First-principles data

[r2SCAN+rVV10//rev-vdW-DF2] adsorbed H2 on Mo(110) with preadsorbed CO at 12.5 per nm², 1.12 nm² surface supercell (remark: a rough estimate, and no saddle): energy to press the molecule through the layer, relative to the gas = 1.10 eV
[optB88-vdW//rev-vdW-DF2] Ti(CH3)Cl3(ads) on C54-TiSi2(111) (Si-term., 17.6 H/nm² preadsorbed), 1.36 nm² surface supercell (remark: the layer has a lower arrangement that the search missed; the search may have missed a lower arrangement of the layer; may include a further rebuilding of the surface; a rough estimate, and no saddle; the path's top lies elsewhere): energy to press the molecule through the layer, relative to the gas = 0.09 eV
[optB88-vdW//rev-vdW-DF2] H2(ads) on (Al,Sc)-terminated Al3Sc(111) with I preadsorbed at 6.0 nm⁻², 1.16 nm² surface supercell (remark: a rough estimate, and no saddle): energy to press the molecule through the layer, relative to the gas = 0.33 eV